{"compound": "Sr2AlGeP", "space_group": "P21/m", "method": "r2SCAN+rVV10", "isochoric specific heat at 298 K [J/(g K)]": 0.379}
{"compound": "alpha-PtO₂", "space_group": "P3̄m1, no. 164", "method": "r2SCAN+rVV10", "isochoric specific heat at 298 K [J/(g K)]": 0.227}